a shorted capacitor of polar (Pca21) Hf0.5Zr0.5O2 (001) between O-ended RuO2(100) electrodes (8 cation planes thick, ordered alloy, rutile RuO2 strained to fit the film, abrupt single-domain model, polarization counted from cubic fluorite, with 1/2 O removed and 1/2 N added for each outermost cation at its top interface, polarized away from the top interface) was studied in HSE06 band edges on the r²SCAN+rVV10 line-up (remark: this method missed its lab check; an electrode reconstructed; sensitive to spin), where its EC − EF at the interface that the polarisation points away from equals 3.36 eV, its electron Schottky barrier height with polarization pointing toward the interface equals 2.37 eV, its hole Schottky barrier height with polarization pointing away from the interface equals 2.38 eV and its hole Schottky barrier height with polarization pointing toward the interface equals 3.37 eV.